Computed values

Crystal & Symmetry & System & Method & Mean outward displacement of first-shell atoms from the defect site [angstrom] & Greatest distance moved by any host atom [angstrom] \\
\hline
ordered Sn$_{0.75}$Si$_{0.25}$O$_{2}$ & Immm, No. 71 & neutral O vacancy (next to 1 Si and 2 Sn), 36-atom cell & DFT (PBEsol) & -0.054 & 0.211 \\